formula & symmetry & case & theory & remark & result \\
\hline
La6IrCoPt2 & R3 & neutral La-on-Pt antisite (next to 1 Ir and 6 La), 30-atom cell, from the pure elements & HSE06 hybrid DFT & doubtful: it includes the strain energy of another functional's geometry & defect formation energy 3.64 eV \\
Ru$_{5}$Rh$_{3}$Co$_{4}$ & P3m1 & Pt substituting for Rh (site 3 of 3), 11.1% Pt-doped & r²SCAN+rVV10 & - & electronic DOS in a window of about ±0.4 eV centered on the Fermi energy 0.970 states/eV per atom; spin polarisation of the electronic states near the Fermi level -15.26 %; cell spin magnetic moment 22.81 μ_B; largest atomic spin magnetic moment 2.051 μ_B \\